DFT results

Crystal  Symmetry  System  Theory  Electron effective mass [m₀]
Zn4HfSnO8  P2/m  on the lattice of Cd4HfSnO8  SCAN  0.23
monoclinic ordered Cd0.75Zn0.25Te0.5Se0.5  Pm, monoclinic  (001)-plane biaxial strain: -2.25%, cell clamped out of plane  DFT-PBEsol  0.07